Calculated properties

AuAgIn [I4mm], neutral Ag vacancy, 27-atom cell by HSE03 -> density of electronic states g(E) within roughly 0.4 eV on either side of the Fermi level 0.302 states/eV per atom
Ga4Al2N3AsP2 [No. 146] by PBEsol -> density of electronic states g(E) within roughly 0.4 eV on either side of the Fermi level 0.091 states/eV per atom